DFT results

Compound & System & Method & Remark & Result \\
\hline
SiHCl$_{3}$ on clean Ru(0001) & coverage 0.99 per nm², intact & r2SCAN+rVV10 & at best metastable, as a reacted form is lower in r2SCAN+rVV10 & min. d(Cl–Ru), adsorbate Cl to surface Ru 2.68 Å; largest change in Si-Cl bond length on adsorption 0.013 Å; largest change in Si-H bond length on adsorption 0.002 Å \\
Si$_{2}$Cl$_{6}$ on the bare RuAl(110) surface & coverage 1.00 per nm², intact & rev-vdW-DF2 & at best metastable, as a reacted form is lower in r2SCAN+rVV10 & min. d(Cl–Ru), adsorbate Cl to surface Ru 2.56 Å \\
MoCl5 adsorbed on bare RuO2(110) & coverage 0.85 per nm², intact & r2SCAN+rVV10 & the slab's magnetism is unchecked; the slab's magnetism is probably much exaggerated; at best metastable, as a reacted form is lower in r2SCAN+rVV10 & min. d(Cl–Ru), adsorbate Cl to surface Ru 2.40 Å; largest change in Mo-Cl bond length on adsorption 0.296 Å \\